mBJ gives MoAsF6 (R-3) a net magnetic moment μ of 0.38 Bohr magnetons per atom.

HSE12s predicts that MnFePtCo (Imm2) (uniaxial [100] strain of -2.4%) (remark: doubtful: it relaxed to a cell whose proportions differ from the given one's by over 8%) has a net magnetic moment μ of 0.00 Bohr magnetons per atom.

PBEsol+SOC predicts that Fe2MnPd (Fm-3m) (at 20 GPa) has a net magnetic moment μ of 1.73 Bohr magnetons per atom.

DFT-r2SCAN gives FeCo5Ga2 (I4/mmm) (+1% uniaxial strain along [100]) a net magnetic moment μ of 1.34 Bohr magnetons per atom.